When ordered MgTe0.25Se0.75 in R3m is calculated with QSGW, the minimum direct band gap (QSGW) is 3.92 eV.
When Al4SnO7 in Pmn21 is calculated with DFT-HSE06, the average volume per atom is 13.7 Å3/atom.
When the orthorhombic MgGeN2 (010) surface in Pna21 (against: GaN) is calculated with DFT-r2SCAN, the ionization potential (semilocal DFT) is 5.93 eV and the semilocal EA is 2.59 eV.
We ran DFT-r2SCAN on tetragonal spinel LiZnNbO4 in P4322 and found that its surface oxygen vacancy formation energy is 4.71 eV.
When FeGe15Te8Se8 in P1 is calculated with DFT-r2SCAN, the rigidity modulus is 20 GPa and the Young's modulus is 48 GPa.
We ran G0W0 with spin-orbit coupling on Cd2Zn2Te3Se in C2 and found that its calculated E_gap is 1.77 eV.
When Lu12CoTa3O28 in P1 is calculated with DFT-r2SCAN, the formation energy per atom is -3.47 eV per atom.
When the (101) surface of alpha-Cd3P2 in P42/nmc is calculated with RPBE, the RPBE-calculated carbon adsorption energy ΔE_C* is 3.68 eV.
We ran DFT-PBEsol on Zr3GaC in Cmcm and found that its D_calc is 6.82 g/cm³, its formation energy with respect to competing phases is -22 meV per atom and its N(EF) is 0.78 per eV per atom.
When Y2FeCrO6 in P21/c is calculated with r2SCAN+U, the D_calc is 5.70 g/cm³ and the formation energy with respect to competing phases is 6 meV per atom.
When ordered Hf0.25Zr0.75O2 in P1 is calculated with G0W0@r2SCAN (with r2SCAN's spin-orbit coupling added), the calculated direct bandgap Eg,dir (G0W0 with SOC) is 6.11 eV and the calculated ΔEg (direct minus fundamental, SOC-corrected G0W0) is 0.24 eV.
We ran DD-RSH-CAM with spin-orbit coupling on rhombohedral BiAlO3 and found that its calculated E_gap is 4.24 eV.
When the (001) surface of NbPd6Al in P4/mmm is calculated with DFT-r2SCAN, the specific surface energy is 1.43 J/m^2.
When Ni2BiTe in P-6m2 is calculated with r2SCAN+rVV10 (remark: with most of the surface rearranged), the particle elongation (Gibbs–Wulff construction) is 1, the flatness of the minimum-surface-energy crystal shape is 1.364, the Wulff-averaged surface energy is 0.76 J/m^2, the E_form (5 nm NP) is 0.004 eV per atom and the sphericity Ψ of the equilibrium particle shape is 0.95.
When the Zr4O (01-15) surface in R-3 is calculated with DFT-r2SCAN, the workfunction is 3.30 eV.
When MnGa31Sb24As8 in Cm is calculated with r2SCAN+rVV10, the bulk elastic modulus is 59 GPa.
We ran r2SCAN+rVV10 on sulvanite-type Cu3TaS4 in P-43m and found that its bulk elastic modulus is 46 GPa.
When palmierite-type Ba3Nb2O8 is calculated with DFT-r2SCAN, the bulk elastic modulus is 74 GPa.
When the CsYSe2 (10-11) surface in R-3m is calculated with DFT-r2SCAN, the specific surface energy is 0.42 J/m^2.
We ran DFT-HSE06 on tetragonal Y2Ge2O7 and found that its calculated E_gap is 5.77 eV.
When Ga2As2Te5 in P-3m1 is calculated with rev-vdW-DF2, the average volume per atom is 27.2 Å3/atom.
When Ca3La2Ag3RhF18 in P1 is calculated with PBE0, the average volume per atom is 13.9 Å3/atom.
When the Fe4Ir (310) surface in I4/m is calculated with RPBE, the RPBE-calculated oxygen adsorption energy ΔE_O* is -0.738 eV.
We ran DFT-r2SCAN on the Sc2CdGe2 (221) surface in P4/mbm and found that its workfunction is 4.02 eV.